## monoclinic chromium phosphide (Cr2P3) in No. 12
r2SCAN meta-GGA results
volume: 14.6 Å^3/atom

## monoclinic lithium calcium neptunium selenide (LiCa2NpSe4) in No. 10
r2SCAN+rVV10 results
300 K effective density of valence-band states NV: 4.5e+19 cm⁻³
ΔE to next VB (same spin): 0.03 eV
energy distance to the opposite-spin VBM: 1.29 eV

## monoclinic La6As5F in No. 12
r2SCAN+rVV10 results
modulus of rigidity: 38.5 GPa
Young's modulus (Y): 96.6 GPa
Poisson ratio: 0.26
volumetric mass density: 6.09 g/cc
K: 66.1 GPa
AU: 0.75

## tetragonal tantalum aluminum germanide (Ta4AlGe) in No. 97
r2SCAN meta-GGA results
volume: 16.8 Å^3/atom

## YNiSn2 in Cmcm
r2SCAN meta-GGA results
interband part of Im ε(ω) at a photon energy of 0.5 eV: 33
interband part of Im ε(ω) at a photon energy of 0.75 eV: 23
interband part of Im ε(ω) at a photon energy of 1 eV: 18
interband part of Im ε(ω) at a photon energy of 1.25 eV: 22
interband part of Im ε(ω) at a photon energy of 1.5 eV: 21
interband part of Im ε(ω) at a photon energy of 2 eV: 20

## Na2Ca3PaS6 in C2/m
HSE06 hybrid DFT results
calculated band gap: 2.17 eV

## orthorhombic Ca5Pt2Au2 intermetallic in No. 64
r2SCAN meta-GGA results
interband part of Im ε(ω) at a photon energy of 0.5 eV: 52
interband part of Im ε(ω) at a photon energy of 0.75 eV: 41
interband part of Im ε(ω) at a photon energy of 1 eV: 36
interband part of Im ε(ω) at a photon energy of 1.25 eV: 21
interband part of Im ε(ω) at a photon energy of 1.5 eV: 16
interband part of Im ε(ω) at a photon energy of 2 eV: 11

## orthorhombic Mn3Co intermetallic in No. 71
r2SCAN meta-GGA results
incompressibility: 113 GPa

## cubic hafnium zirconium nitride (Hf3ZrN3) in No. 217
r2SCAN meta-GGA results
μ0M: 0.060 T
spin polarisation at the Fermi level: 12 %

## tetragonal Y5IrCu4 intermetallic in No. 123
r2SCAN meta-GGA results
formation energy: -0.35 eV atom⁻¹

## trigonal Ca6N3Br2F in No. 164
r2SCAN meta-GGA results
minimum Ca–N interatomic distance: 2.43 Å
minimum Ca–F interatomic distance: 2.62 Å
minimum Ca–Br interatomic distance: 3.07 Å

## orthorhombic TaMo3Se2S6 in No. 25
r2SCAN+rVV10 results
R(450 nm): 45 %
R(550 nm): 38 %
R(633 nm): 35 %
R(650 nm): 35 %